Simulation summary

formula; space group; case; theory; bond angle B-H-As [degrees]
cubic BAs; F-43m; interstitial H, charge +1, Cs symmetry, atom: the defect's H, with 1 B and 1 As as neighbours; r2SCAN; 151